r²SCAN+rVV10 run on Gd7Pt2Te2(011) surface (No. 44) finished: surface energy σ = 0.89 J/m²
r²SCAN+rVV10 run on CdAlBiTe (R3m) finished: calculated electronic band gap = 0.43 eV